- interface of InGaAs (In fraction 0.5625) with In₀.₁₂₅Al₀.₈₇₅As₀.₆₂₅Sb₀.₃₇₅ on InP(001): HSE06 + SOC band offset CBM(In₀.₁₂₅Al₀.₈₇₅As₀.₆₂₅Sb₀.₃₇₅) − CBM(In₀.₅₆₂₅Ga₀.₄₃₇₅As) 0.946 eV, band offset VBM(In₀.₅₆₂₅Ga₀.₄₃₇₅As) − VBM(In₀.₁₂₅Al₀.₈₇₅As₀.₆₂₅Sb₀.₃₇₅) 0.0412 eV, calculated band gap of In₀.₅₆₂₅Ga₀.₄₃₇₅As 0.601 eV, calculated band gap of In₀.₁₂₅Al₀.₈₇₅As₀.₆₂₅Sb₀.₃₇₅ 1.59 eV
- interface of BiAl₀.₂₅Ga₀.₇₅O₃ with KTa₀.₇₅Nb₀.₂₅O₃ on SrTiO₃(001): a dielectric-dependent hybrid + SOC (remark: this method failed a lab check: barrier for electrons) band offset CBM(KTa₀.₇₅Nb₀.₂₅O₃) − CBM(BiAl₀.₂₅Ga₀.₇₅O₃) -0.362 eV
- interface of β-(In0.25Ga0.75)2O3 with β-(In0.125Ga0.875)2O3 on β-(In0.125Ga0.875)2O3(2̄01): a dielectric-dependent hybrid + SOC band offset CBM(β-(In0.125Ga0.875)2O3) − CBM(β-(In0.25Ga0.75)2O3) 0.0684 eV, calculated band gap of β-(In0.25Ga0.75)2O3 4.54 eV, calculated band gap of β-(In0.125Ga0.875)2O3 4.76 eV
- interface of GaAsSb (Sb fraction 0.5625) with InAlAs (In fraction 0.25) on In₀.₂₅Ga₀.₇₅As(001): HSE06 + SOC band offset CBM(In₀.₂₅Al₀.₇₅As) − CBM(GaAs₀.₄₃₇₅Sb₀.₅₆₂₅) 0.159 eV, band offset VBM(GaAs₀.₄₃₇₅Sb₀.₅₆₂₅) − VBM(In₀.₂₅Al₀.₇₅As) 1.01 eV, calculated band gap of GaAs₀.₄₃₇₅Sb₀.₅₆₂₅ 0.766 eV, calculated band gap of In₀.₂₅Al₀.₇₅As 1.93 eV